Simulation summary

1. InGaZnO$_4$ in the amorphous phase, O atom (bonded to 3 In and 1 Zn; 2.43 Å from the defect) at an O vacancy (charge 0; the missing O was bonded to 1 In and 3 Zn; nearest metals In at 1.5 Å, Zn at 2.0 Å, Zn at 2.1 Å, Zn at 2.2 Å and Ga at 3.9 Å): LAK on r2SCAN geometries (remark: such values missed their lab check; a learned potential made the glass) quadrupole coupling C_Q of ¹⁷O -2.17 MHz